We ran DFT-r2SCAN on SrCu2Sn2 (C2/m) and found that its superconducting gap Δ is 0.027 meV, its London length λ_L is 47 nm, its ξ is 4100 nm, its Sommerfeld constant γ including the electron-phonon factor (1 + λ) is 6.1 mJ/(K² mol of formula units), its Fermi-level density of states g(E_F) summed over spin is 0.37 per eV per atom and its unscreened plasma energy ħω_pl is 4.9 eV.
When ZrSn3F10 (Cmcm) is calculated with r2SCAN+rVV10, the theoretical direct gap E_g^dir is 4.16 eV and the theoretical E_gap with SO coupling is 4.08 eV.
We ran DFT-r2SCAN on ZnMnScS4 (Imma) (T/K = 300) (remark: metallic, and in good metals electrons carry most of the heat; the lattice part leaves out scattering by electrons, so may be too high) and found that its lattice thermal conductivity along the a axis is 5.9 W/m-K, its lattice contribution to the b-axis thermal conductivity is 5.2 W/m-K and its κ_L,c is 5.2 W/m-K.
We ran DFT-r2SCAN on B3AsO6 (C2) (at 300 K) and found that its median speed of heat-carrying phonons along the highest-κ direction is 3.8 km/s and its median τ_ph (heat carriers, highest-κ direction) is 2.2 ps.